DFT results

## LaO6ScTe in #163
DFT (r2SCAN) results
formation energy: -2.71 eV per atom

## Mg3Mn5O4(BO3)4 in P1
r2SCAN+U results
formation energy: -2.54 eV per atom

## BiIn3Te2 in #139
DFT (r2SCAN) results
formation energy: -0.27 eV per atom

## Hf8NO32Sn7 in #69
r2SCANh results
formation energy: -2.49 eV per atom

## NaCl-type SeSn
DFT (r2SCAN) results
formation energy: -0.41 eV per atom
experiment: SeSn (Pnma): formation enthalpy -94.1 kJ/mol (298 K)

## BiO(CH4N2)(CH4PO3N2)(CH5PO3N2)2(OH)2 in #1
HSE06+D3 results
formation energy: -0.79 eV per atom

## S4SnY5 in #87
r2SCAN+rVV10 results
formation energy: -2.00 eV per atom

## KLaZrO4 in P4/nmm
r2SCAN+rVV10 results
formation energy: -3.37 eV per atom

## Sr8Rh5 in Pm-3m
DFT (r2SCAN) results
formation energy: -0.10 eV per atom

## NTaZr in #129
DFT (PBEsol) results
formation energy: -1.26 eV per atom

## Bi3O7Pt in #20
r2SCAN+rVV10 results
formation energy: -1.12 eV per atom

## Cd2NTi4 in #227
DFT (r2SCAN) results
formation energy: -0.41 eV per atom

## CuGeAsTe in R3m
r2SCANh results
formation energy: -0.07 eV per atom

## Cs2I4Sr in #139
DFT (r2SCAN) results
formation energy: -1.85 eV per atom

## Ag3VO4 in C2/c
hybrid DFT (HSE06) results
formation energy: -1.16 eV per atom

## Ga8RuSc2 in #123
DFT (r2SCAN) results
formation energy: -0.49 eV per atom

## Ag3KTe2 in #2, nonmagnetic calculation
r2SCAN+rVV10 results
formation energy: -0.44 eV per atom

## O6SiSrTe in #149
HSE06+D3 results
formation energy: -2.27 eV per atom

## Au2Pd3Tb in #65
DFT (r2SCAN) results
formation energy: -0.67 eV per atom

## IrO6Sc2 in #150
DFT (r2SCAN) results
formation energy: -2.44 eV per atom

## Ni2Sc3Si3 in #63
DFT (r2SCAN) results
formation energy: -0.90 eV per atom

## Cd8HfP32Si16Zn7 in #82
DFT (r2SCAN) results
formation energy: -0.32 eV per atom

## BaCuO4 in #2
r2SCAN+U results
formation energy: -1.32 eV per atom

## Zr3GeO in Cmcm
DFT (r2SCAN) results
formation energy: -1.62 eV per atom